DFT results

Within r2SCAN meta-GGA, Hf3ZrCo2 in Fmm2 is found to have a density of states at the Fermi level with spin-orbit coupling of 0.71 per eV per atom and an E_coh with spin-orbit coupling of 5.69 eV/atom. IrTi in #65 was studied in r2SCAN meta-GGA, where its density of states at the Fermi level with spin-orbit coupling equals 0.65 per eV per atom and its E_coh with spin-orbit coupling equals 6.47 eV/atom. Within r2SCAN meta-GGA, ZnPt2Rh in #65 is found to have a density of states at the Fermi level with spin-orbit coupling of 0.74 per eV per atom and an E_coh with spin-orbit coupling of 4.59 eV/atom. BiSc4PSe2 in #10 was studied in r2SCAN meta-GGA, where its density of states at the Fermi level with spin-orbit coupling equals 0.48 per eV per atom. Within r2SCAN meta-GGA, Rh2Bi5O12 in #12 is found to have a density of states at the Fermi level with spin-orbit coupling of 0.27 per eV per atom. Au2NiLa6N in #14 was studied in r2SCAN meta-GGA, where its density of states at the Fermi level with spin-orbit coupling equals 0.81 per eV per atom. Within r2SCAN meta-GGA, CuHgCr4S8 in F-43m is found to have a density of states at the Fermi level with spin-orbit coupling of 0.38 per eV per atom. GaAuSc4C2 in #187 was studied in r2SCAN meta-GGA, where its density of states at the Fermi level with spin-orbit coupling equals 0.43 per eV per atom. Mg2Pd4InSb in R-3m was studied in r2SCAN meta-GGA, where its density of states at the Fermi level with spin-orbit coupling equals 0.33 per eV per atom. Within r2SCAN+rVV10, Bi2Au4CaBa in #166 is found to have a density of states at the Fermi level with spin-orbit coupling of 0.40 per eV per atom. Within r2SCAN+rVV10, Ta2S8I in #97 is found to have a density of states at the Fermi level with spin-orbit coupling of 0.09 per eV per atom. Within r2SCAN meta-GGA, Sn3AuK in #107 is found to have a density of states at the Fermi level with spin-orbit coupling of 0.38 per eV per atom. Within r2SCAN meta-GGA, SnAl4Ag3La2 in #115 is found to have a density of states at the Fermi level with spin-orbit coupling of 0.37 per eV per atom. Within r2SCAN meta-GGA, PtIrBaGe2 in #119 is found to have a density of states at the Fermi level with spin-orbit coupling of 0.40 per eV per atom. TiHf2Mg2 in #139 was studied in r2SCAN meta-GGA, where its density of states at the Fermi level with spin-orbit coupling equals 0.61 per eV per atom and its E_coh with spin-orbit coupling equals 4.00 eV/atom. Al4Ir5Fe in #123 was studied in r2SCAN meta-GGA, where its density of states at the Fermi level with spin-orbit coupling equals 0.20 per eV per atom and its E_coh with spin-orbit coupling equals 5.94 eV/atom. SmPdSn in Pnma was studied in r2SCAN meta-GGA, where its density of states at the Fermi level with spin-orbit coupling equals 0.54 per eV per atom. Pt2Co2Zr7 in #44 was studied in r2SCAN meta-GGA, where its density of states at the Fermi level with spin-orbit coupling equals 0.97 per eV per atom and its E_coh with spin-orbit coupling equals 5.80 eV/atom. HfScCa2P4 in #10 was studied in r2SCAN meta-GGA, where its density of states at the Fermi level with spin-orbit coupling equals 0.29 per eV per atom and its E_coh with spin-orbit coupling equals 4.87 eV/atom. PtNi2Co in #123 was studied in r2SCAN meta-GGA, where its density of states at the Fermi level with spin-orbit coupling equals 0.90 per eV per atom and its E_coh with spin-orbit coupling equals 4.81 eV/atom. Within r2SCAN meta-GGA, AlPt9La2 in #65 is found to have a density of states at the Fermi level with spin-orbit coupling of 0.50 per eV per atom and an E_coh with spin-orbit coupling of 5.74 eV/atom. CoZrHf in #70 was studied in r2SCAN meta-GGA, where its density of states at the Fermi level with spin-orbit coupling equals 0.99 per eV per atom and its E_coh with spin-orbit coupling equals 5.58 eV/atom. TiNpLiS4 in #74 was studied in r2SCAN meta-GGA, where its density of states at the Fermi level with spin-orbit coupling equals 0.34 per eV per atom. Within r2SCAN meta-GGA, ordered Ta1.5Nb1.5W in #47 is found to have a density of states at the Fermi level with spin-orbit coupling of 1.10 per eV per atom and an E_coh with spin-orbit coupling of 7.13 eV/atom. Within r2SCAN meta-GGA, ordered Hf0.75Ti0.25Cr2 in #156 is found to have a density of states at the Fermi level with spin-orbit coupling of 0.56 per eV per atom and an E_coh with spin-orbit coupling of 4.11 eV/atom. Within r2SCAN meta-GGA, Pu2K2F7 in #65 is found to have a density of states at the Fermi level with spin-orbit coupling of 0.64 per eV per atom. La2RuAu in P2/m was studied in r2SCAN meta-GGA, where its density of states at the Fermi level with spin-orbit coupling equals 0.52 per eV per atom. Within r2SCAN+rVV10, RbMnNpS4 in P21/m is found to have a density of states at the Fermi level with spin-orbit coupling of 0.13 per eV per atom. Within r2SCAN meta-GGA, RhTaTi in #12 is found to have a density of states at the Fermi level with spin-orbit coupling of 0.69 per eV per atom and an E_coh with spin-orbit coupling of 6.31 eV/atom. Within r2SCAN meta-GGA, Zn2PtPd in #123 is found to have a density of states at the Fermi level with spin-orbit coupling of 0.21 per eV per atom. LaRh2Sn in R-3m was studied in r2SCAN meta-GGA, where its density of states at the Fermi level with spin-orbit coupling equals 0.49 per eV per atom. Within r2SCAN meta-GGA, TaSb2 in #12 is found to have a density of states at the Fermi level with spin-orbit coupling of 0.11 per eV per atom.